## (OH + H)/Si(100)-(2×1) at one pair per dimer with all OH along the same edge of the row, reaction O-H* + SiH2Cl2 → O-SiH2Cl* + HCl (first ligand exchange), computational cell spanning 1.18 nm^2
r2SCAN+rVV10 results
remark: not checked against measurements
adsorption energy before reaction (negative if bound): -0.48 eV
reaction energy (from the separated reactants to the separated products): -0.38 eV
reaction energy (from the separated reactants to the adsorbed products, before desorption): -0.64 eV
desorption energy of the gaseous product: 0.26 eV

## α-cristobalite SiO2(101) with 4.9 single silanols per nm², reaction O-AlCl2* + OH → O-AlCl(OH)* + Cl (ligand's substitution by a radical; following O-H* + AlCl3 → O-AlCl2* + HCl; the grafted Al is bonded to one O and one OH of the surface), 1.63 nm² cell
HSE06-D3(BJ)//r2SCAN+rVV10 results
remark: not checked against measurements; an electron probably moves on adsorption; the surface has already gained unpaired spins
adsorption energy before reaction (negative if bound): -0.96 eV